Simulation summary

## molybdenum substituting for Al at the Σ11 (113)[1-10] symmetric tilt grain boundary in L1₂ Al₃Sc, 1.81 solute atoms/nm²
r²SCAN results
d_min(Mo-Al): 2.83 Å
d_min(Mo-Sc): 2.89 Å
QTAIM (Bader) atomic charge of the Mo solute: -1.20 e
change in grain boundary normal expansion with respect to the clean boundary: 0.01 Å